AB-type thermal ALD of Ru on Ru(10-15) (A = Ru(Et)(Cp)(CO)2, B = HCOOH), doses: 10 Pa for 2 s then 100 Pa for 10 s, with 5 s purges; a mean-field microkinetic model on rev-vdW-DF2 (worse than guessing on published processes) (remark: this model missed its lab check; every site acts as a step edge in the model; the precursor already loosens a ligand as it lands; the model has no sink for the precursor's carbon, so any that stays limits growth; no growth of Ru; that may be false, as this functional puts deposition too far uphill; not yet steady); net Ru GPC at 200 °C 0.013 atoms/nm²